Computed values

Formula	Space group	Method	Remark	E_form [eV per atom]
stannite Cu2ZnSiS4	I-42m	rSCAN	doubtful: it includes the strain energy of another functional's geometry	-0.68